DFT results

Formula & Symmetry & Case & Functional & Remark & Computed lowest direct band-gap energy E_dir [eV] \\
\hline
trigonal ordered Ga0.5Al0.5N & P3m1, #156 & (0001) in-plane biaxial strain of -1.5% & PW91 & - & 2.693 \\
monoclinic ordered Sc0.5In0.5N & Cm, #8 & - & PBEsol0 & - & 3.085 \\
hexagonal GaTlSSe & P-6m2, #187 & - & r²SCAN & doubtful: the gap is so narrow that the bands may be crossed or inverted & 0.063 \\
monoclinic Al3GaIn2N6 & Cm, #8 & - & PBE+D4 & - & 1.571 \\